DFT results

crystal	symmetry	system	theory	remark	result
Pb2Bi2S5	P-3m1	-	rev-vdW-DF2	-	density of states N(E) averaged over approximately EF ± 0.4 eV 0.449 states/eV per atom
ordered NiGe1.5Si0.5	#39	at 3 GPa	v2-sregTM	-	density of states N(E) averaged over approximately EF ± 0.4 eV 0.351 states/eV per atom
Y3Sc3Zn2N2	R-3m	-	HSE06	-	density of states N(E) averaged over approximately EF ± 0.4 eV 0.458 states/eV per atom
MgCu2SiS2TeSe	Cc	-	r²SCAN	-	density of states N(E) averaged over approximately EF ± 0.4 eV 0.379 states/eV per atom; configurational energy relative to the ordered Cm structure containing 67% unlike pairs 138.6 meV atom⁻¹
WHf3S4Se4	Cc	-	GGA-PBEsol	-	density of states N(E) averaged over approximately EF ± 0.4 eV 0.415 states/eV per atom; energy per atom referenced to the R3m atomic arrangement 8.679 meV atom⁻¹
FeCuSi	#63	-	LDA	-	density of states N(E) averaged over approximately EF ± 0.4 eV 0.611 states/eV per atom; max. atomic spin moment ms 1.255 μB
Ag12NiIn3	#123	+2.4% uniaxial strain along [001]	r²SCAN	-	density of states N(E) averaged over approximately EF ± 0.4 eV 0.342 states/eV per atom; E_strain 1.461 meV atom⁻¹; σ (uniaxial, tension positive) 1.202 GPa
CrNi2Al	#221	-	GGA-PBEsol	not the ground state	density of states N(E) averaged over approximately EF ± 0.4 eV 0.924 states/eV per atom; spin polarization near EF 12.77 %; max. atomic spin moment ms 2.248 μB
LuSe5	#63	at 4.5 GPa	rev-vdW-DF2	-	density of states N(E) averaged over approximately EF ± 0.4 eV 0.423 states/eV per atom
Ru3CoCu6Al2	#8	+1.5% uniaxial strain along [010]	HSE06	-	density of states N(E) averaged over approximately EF ± 0.4 eV 0.340 states/eV per atom; spin polarization near EF -13.17 %; max. atomic spin moment ms 2.221 μB
V2WN3	#143	-	LAK	-	density of states N(E) averaged over approximately EF ± 0.4 eV 0.585 states/eV per atom
Hf2CN	P4/mmm	-	LDA	-	density of states N(E) averaged over approximately EF ± 0.4 eV 0.211 states/eV per atom